* pristine Al(111) after an uptake of 3.6 F atoms nm⁻², recoil ejection of F from the surface, kick along the outward normal to the F atom, which has 1 F-Al bond to the surface and is outermost, 0.83 nm² cell at 0 K: r2SCAN molecular dynamics (remark: this method missed its lab check on differences between elements' cohesive energies; the fragment may still share charge with the slab where its flight was stopped; from the kinematics of one elastic head-on hit from behind, so not a sputtering threshold) minimum He ion energy needed to transfer the threshold recoil energy 13.4 eV, minimum Ne ion energy needed to transfer the threshold recoil energy 7.72 eV, minimum Ar ion energy needed to transfer the threshold recoil energy 8.83 eV, minimum Kr ion energy needed to transfer the threshold recoil energy 12.8 eV, minimum Xe ion energy needed to transfer the threshold recoil energy 17.5 eV, lowest primary electron energy able to impart the threshold recoil 62.9 keV
* gas-phase ion-pair formation e⁻ + SeMe(NEt2) → Se(NEt2)⁺ + CH3⁻ + e⁻: B2GP-PLYP-D3(BJ)//ωB97X-D3(BJ) (remark: not checked against measurements) thermochemical reaction threshold ΔE(0 K) 9.56 eV
* gas-phase reaction of tetracarbonyl(cyclopentadienyl)tantalum with HCOOH to form Ta(HCOO)(CO)$_4$ and cyclopentadiene: ωB97M-V//ωB97X-D3(BJ) (remark: this method missed its lab check on activation energies) enthalpy of activation at 298 K (singlet pathway, from separated reactants) 154.2 kJ/mol
* α-gallium nitride, B$_\text{Ga}$-Mg$_\text{Ga}$, charge 0, spin 1/2, about C1 symmetry, nucleus: Ga with 4 N at 1.88 to 1.95 Å, 1.94 Å from the atom with the most spin: PBEsol on HSE06 geometries C$_Q$(⁶⁹Ga) -17.7 MHz, Voronoi atomic spin population ρ -0.001 electrons
* α-cristobalite SiO$_2$(101) surface with 4.9 single silanol groups per nm², band of the Hf-O stretch of O bonded to C and Hf (mixed with the rock of CH3 bonded to C; skeletal bend at CH bonded to two C and O; 2 modes per cell) at the reacting site after the step O-H* + Hf(OiPr)4 → O-Hf(OiPr)3* + iPrOH, 1.6 nm² cell: DFT-PBEsol (remark: not checked against measurements; another conformer than in r2SCAN+rVV10; the product may have lower forms; rough, from few k-points) infrared intensity per cell, sum of the two in-plane polarizations 200 km/mol
* shorted FeCAP made of (001)-oriented Pca21 HfO$_2$ and Mo(110) electrodes, 8 cation planes thick, bcc Mo strained to fit the film, abrupt single-domain model, polarization counted from cubic fluorite, with 1/2 O added and 1/2 H added for each outermost cation at its top interface, polarized away from the top interface: LDA on r2SCAN+rVV10 geometries (remark: not checked against measurements) ΔΦ$_{Bn}$ (top interface, vs. stoichiometric interface) -0.02 eV
* the reaction CH2CHCH2* → CH2CHCH* + H* on Pt(111): r2SCAN+rVV10//rev-vdW-DF2 (remark: the same calculation in rev-vdW-DF2 missed its lab check) E$_a$ from the adsorbed reactant 0.75 eV
* V_O near the SiO$_2$/Si(001) interface, model 3, 0.1 Å into the amorphous SiO2 from interface 1, total charge 0, reaction: Si-Si + NH3 → Si-NH2 + H-Si: r2SCAN + harmonic transition-state theory (remark: one path at one site in one model; the bonds that change differ from those named; only H's modes are counted, with one too many at the saddle; no tunnelling; not checked against measurements) forward H/D kinetic isotope effect at 125 °C 1.6, forward H/D kinetic isotope effect at 400 °C 1.3, reverse H/D kinetic isotope effect at 125 °C 0.5, reverse H/D kinetic isotope effect at 400 °C 0.7
* rhombohedral BaTiO3 (space group R3m), W on Ba's site: DFT (r2SCAN) net atomic charge of W from Bader analysis, defect charge state +4 3.02 e, net atomic charge of W from Bader analysis, defect charge state +3 2.67 e, net atomic charge of W from Bader analysis, defect charge state +2 2.20 e
* V_Ga near the interface of SiO$_2$ with the (1$\bar{1}$00) face of GaN, 6.3 Å into the GaN from interface 1, at a site bonded to 4 N: DFT (r2SCAN) (remark: one site in one model; one charge is only metastable; the defect moves or rebonds away from this site; a broken-symmetry spin state; the same calculation in HSE06 missed its lab check) Fermi level position above the GaN VBM where the stable charge state changes between +2 and +1 -0.04 eV
* monoclinic ZrO2 (space group P21/c), Ca on Zr's site next to Ta on Zr's site, charge -2, spin 1/2, about C1 symmetry, nucleus: Ca with 7 O at 2.22 to 2.43 Å, part of the defect, 3.31 Å from the atom with the most spin: DD-PBE0 on HSE06 geometries ⁴³Ca quadrupolar coupling constant C$_Q$ -1.60 MHz, Voronoi atomic spin population ρ 0.001 electrons
* m-hafnia, N$_\text{O}$-Li$_\text{i}$, charge +1, spin 1/2, on the O site with 3 Hf at a mean 2.08 Å, about C1 symmetry, nucleus: Hf with 6 O at 2.03 to 2.25 Å and 1 N at 2.22 Å, 2.22 Å from the atom with the most spin: DD-PBE0 on HSE06 geometries (remark: this charge is never the stable one) Voronoi atomic spin population ρ -0.003 electrons
* zinc-blende ZnS, Al$_\text{Zn}$-Na$_\text{Zn}$, charge 0, Cs symmetry, local vibrational mode: the 2nd highest of 5 found about its light atoms, mainly a stretch of S-Al: PBEsol at r2SCAN's lattice (remark: the defect has a further local mode, which wasn't calculated) vibrational wavenumber in the harmonic approximation using a cell with 64 sites and a single k point 420 1/cm
* ordered GeSe$_{0.25}$S$_{0.75}$ (space group P$\bar{1}$), point defect Cr$_\text{Ge}$, an ordered alloy, on the 2i site with 2 S + 1 Se neighbours at a mean 2.48 Å, with the pure elements as reservoirs: r2SCAN+rVV10 with HSE06 band edges (remark: not checked against measurements) formation energy with the Fermi level at midgap -0.45 eV, energetically most favorable charge state, Fermi level halfway between VBM and CBM 0.00 e
* thermal ALD, film: Mo$_5$Si$_3$, starting surface: Mo$_5$Si$_3$(110), Si-terminated, pulse sequence: MoOCl$_4$, SiH$_4$, H$_2$, doses: 10 Pa for 2 s then 100 Pa for 10 s then 100 Pa for 10 s, with 5 s purges: a mean-field microkinetic model on optB88-vdW//rev-vdW-DF2 (worse than guessing on published processes) (remark: this model missed its lab check; saturation is unsure, as dense layers rebuild the surface; no growth of Mo5Si3, with solid SiO2 favoured; that may be false, as this functional puts deposition too far uphill) net Mo atom uptake per ALD cycle at 400 °C 0.00 atoms/nm², net Si atom uptake per ALD cycle at 400 °C 0.00 atoms/nm²
* Al dopant at the coincidence-site-lattice interface between Mo(110) and two stacked graphene sheets, one solute atom per 1.12 nm², matched at 16:22 surface cells, rotated by 6.2°, graphene strained by -0.1% and -2.6%: r2SCAN+rVV10 (remark: not checked against measurements; an idealized interface, with no sites tried inside the graphene) E$_{seg}$^FS, solute from a bulk substitutional site in Mo to the Mo fracture surface (negative = binding) -0.96 eV
* short-circuited TaC(111)/ZnO(0001)/TaC(111) capacitor with a wurtzite film and C-terminated electrodes, 8 cation planes thick, rock-salt TaC strained to fit the film, abrupt single-domain model: r2SCAN+rVV10 (remark: not checked against measurements; carriers spilled into the film in r2SCAN+rVV10, so barriers and fields reflect a pinned band edge, not the interface) out-of-plane polarization at the film center normalized to the bulk value 106 %
* the reaction Si3H8* → SiH3SiHSiH3* + H* on Co/Si-terminated CoSi(100) precovered with 1.3 iPr-amd per nm², 1.56 nm² cell, iPr-amd: N,N'-diisopropylacetamidinate: optB88-vdW//rev-vdW-DF2 (remark: the same calculation in rev-vdW-DF2 missed its lab check on clean surfaces' barriers; the clean surface's cell may differ in width; the clean surface's value is doubtful) ΔE$_{TS}$ relative to the clean surface (gas-phase reference for both) 0.16 eV
* B/P co-doped amorphous silica (3 B and 2 P per 14 Si, Si$_{28}$B$_6$P$_4$O$_{75}$ supercell), reaction Si-O + CH3OH → Si-OCH3 + H-O of one molecule with one Si-O bond, at one 1.61 Å bond picked as typical, with the attacked Si bonded to 4 O, and the leaving O to 2 Si at an angle of 137° to the bond: transition-state theory on r2SCAN+rVV10 (remark: not checked against measurements; the glass is a bond-switching model; may be several orders of magnitude too high; the highest of 2 saddles; no tunnelling or back reaction) base-10 logarithm of the unimolecular rate constant in s⁻¹ for reaction of the pre-reactive complex at 25 °C -12.7, log10 per-bond rate (s⁻¹, equilibrated with 1 bar of gas, 25 °C) -25.4
* hydroxylated α-Al$_2$O$_3$(0001) slab carrying 15.3 bridging OH groups per square nanometer of surface, C atom (in C4H10O2Sb; bonded to 2 H, O and C; one of 2 alike) of the adsorbed product of the step O-H* + Sb(OEt)3 → O-Sb(OEt)2* + EtOH, coverage 0.73 per nm²: r2SCAN ΔSCF on r2SCAN+rVV10 geometries (remark: not checked against measurements; the product may have lower forms; less sure, as electrons probably drifted into a level that the hole pulls down) core-level C 1s binding-energy shift (relative to C bonded to 2 H, O and C in gaseous Sb(OEt)3) -1.37 eV, final-state (screening) part of the C 1s shift (relative to C bonded to 2 H, O and C in gaseous Sb(OEt)3) -0.74 eV
* otherwise uncovered (110) surface of AlAs, reaction Al(CH3)2* → AlCH3* + CH3* (decomposition of an adsorbed fragment; the group's CH3 moves to a surface Al atom that is bonded to its site, and its Al atom bonds to a surface As atom that is two bonds from its site) at two bonded surface atoms (Al-CH3 and As-Al(CH3)2), 1.36 nm² cell: r2SCAN+rVV10 (remark: the surface rearranged as it relaxed) interatomic distance of the newly created C-Al bond in the reaction product 1.96 Å, interatomic distance of the newly created Al-As bond in the reaction product 2.57 Å
* amorphous InZnO_x (In/Zn = 1/3), O atom (bonded to 2 In and 2 Zn; to 1 In and 3 Zn without the defect; 2.99 Å from the defect) at interstitial H (charge +1; as a hydroxyl; nearest metals Zn at 2.4 Å, Zn at 2.5 Å, In at 2.6 Å, In at 2.9 Å and Zn at 2.9 Å): DFT (r2SCAN) (remark: such values missed their lab check; a learned potential made the glass; includes a lasting rearrangement of the glass) ¹⁷O quadrupolar coupling constant C_Q -1.63 MHz, asymmetry parameter η of the electric field gradient tensor 0.13
* short-circuited TiN(111)/Pca2_1-Hf$_{0.5}$Zr$_{0.5}$O$_2$(001)/TiN(111) heterostructure with each electrode terminated by its Ti plane, 8 cation planes thick, ordered alloy, rock-salt TiN strained to fit the film, abrupt single-domain model, polarization counted from cubic fluorite, with 1/2 H added for each outermost cation at its top interface, polarized toward the top interface: r2SCAN+rVV10 (remark: the same calculation in HSE06 missed its lab check) n-type SBH (polarization away from the interface) 1.01 eV, electron Schottky barrier height with polarization pointing toward the interface 1.47 eV, depth of the valence-band maximum below the electrode Fermi level (P away from the interface) 3.62 eV, hole Schottky barrier height with polarization pointing toward the interface 3.15 eV
* α-Ga$_2$O$_3$:Ti (R-3c) with Ti_Ga on 6.25% of Ga sites, 2.6×10²¹ cm⁻³, periodic array of neutral dopants, at the undoped r2SCAN lattice, site symmetry 1, no spin-orbit coupling: TASK on r2SCAN geometries (remark: not checked against measurements; another form is close in energy, and other methods may prefer it; other states lie between the host-like edges) computed dopant-induced band-gap change ΔE$_g$ between host-derived band edges 0.256 eV
* amorphous multicomponent oxide with In, Ga and Zn cations in a mole ratio of 2:1:2, O atom (bonded to 2 In and 2 Zn; 3.02 Å from the defect) at an O vacancy (charge 0; the missing O was bonded to 1 Ga and 3 Zn; nearest metals Zn at 1.2 Å, Ga at 1.9 Å, Zn at 2.3 Å, Zn at 2.6 Å and Zn at 3.6 Å): DFT (r2SCAN) (remark: such values missed their lab check; a learned potential made the glass) ¹⁷O quadrupolar coupling constant C_Q 3.59 MHz, asymmetry parameter η of the electric field gradient tensor 0.60
* wurtzite ZnO (space group P63mc), Si on O's site, with the pure elements as reservoirs: rev-vdW-DF2 with HSE06 band edges (remark: an unsure finite-size correction; not checked against measurements) formation energy with the Fermi level at midgap 2.85 eV, energetically most favorable charge state, Fermi level halfway between VBM and CBM 4 e
* amorphous GaZnO_x (Ga/Zn = 1/5), O atom (bonded to 4 Zn; to 5 Zn without the defect; 3.63 Å from the defect) at interstitial H (charge -1; as a hydroxyl; nearest metals Zn at 2.3 Å, Zn at 2.3 Å, Ga at 2.4 Å, Zn at 2.4 Å and Zn at 2.6 Å): DFT (r2SCAN) (remark: such values missed their lab check; a learned potential made the glass; it may ionize in a larger cell; metals trap two of the electrons, and in HSE06 such forms are almost never as stable as charge +1) ¹⁷O quadrupolar coupling constant C_Q -2.54 MHz, asymmetry parameter η of the electric field gradient tensor 0.82
* 4H-silicon carbide, Mg$_\text{Si}$-O$_\text{C}$, 4H polytype, charge +1, spin 1/2, on the hexagonal site of C and the quasi-cubic site of Si, about C1 symmetry, nucleus: O with 3 Si at 1.91 to 1.92 Å and 1 Mg at 2.09 Å, part of the defect, 3.49 Å from the atom with the most spin: PBEsol on HSE06 geometries ¹⁷O isotropic hyperfine coupling constant 0.75 MHz, anisotropic ¹⁷O hyperfine coupling constant b (A∥ = a + 2b) -0.58 MHz, ¹⁷O nuclear quadrupole coupling e²Qq/h 4.53 MHz, Voronoi atomic spin population ρ 0.003 electrons
* amorphous HfO2 on monolayer WSe2, W atom (bonded to 1 H at 1.69 Å and 5 Se at 2.51 to 2.54 Å; bonded to the added H; 3.1 Å into the monolayer WSe2 from the other interface) at a Se vacancy with added 2 H (charge 0; 2.0 Å into the monolayer WSe2 from the interface) in a stack: PBEsol ΔSCF on HSE06+D3(BJ) geometries (remark: atoms' shifts narrowly missed their lab check; one small model of the interface) tungsten 4f binding-energy shift relative to the mean line inside defect-free monolayer WSe$_2$ -0.29 eV, initial-state part of the W 4f shift (relative to the mean line inside the monolayer WSe2 without the defect) -0.33 eV, final-state (screening) part of the W 4f shift (relative to the mean line inside the monolayer WSe2 without the defect) 0.04 eV
* amorphous GaZnO_x (Ga/Zn = 5/1), random atom, defect-free: LAK ΔSCF on r2SCAN geometries (remark: not checked against measurements; a learned potential made the glass) chemical shift of the O 1s binding energy with respect to its average in the defect-free film, averaged over the 6 O atoms bound to 3 Ga and 1 Zn 0.13 eV, average Zn 2p binding energy shift of 16 sites with respect to the Zn average in the defect-free film -0.06 eV, E$_b$(Zn 2p, lowest of 16 sites) − E$_b$(Zn 2p, defect-free film mean) -0.57 eV, Zn 2p BE shift vs. the defect-free film's Zn mean (highest of 16 sites) 0.34 eV, 1-standard-deviation spread of the Zn 2p XPS chemical shift over 16 sites 0.24 eV, Zn 2p ⟨ΔE$_b$⟩ over the 11 sites with bonds to 4 O (zero at the mean Zn binding energy of the film without defects) -0.07 eV
* conversion of surface-bound cyclo[CCCHCHCHCH] to cyclo[CCCCHCHCH] by O adatoms, with OH* as co-product, on Rh(100): optB88-vdW//rev-vdW-DF2 (remark: not checked against measurements) ΔE$_{rxn}$ (species adsorbed separately) 1.16 eV
* single interstitial K atom in a-Ru$_{50}$Zr$_{50}$, relaxed from the largest voids, mean over sites: DFT (r2SCAN) (remark: a learned potential made the glass) Bader partial charge of potassium at rest, not at the saddle point 0.50 e, Bader volume of K at rest 15.4 Å^3, magnetic moment of K at its equilibrium site 0 μB, first-neighbour distance of the K atom at its local energy minimum 2.85 Å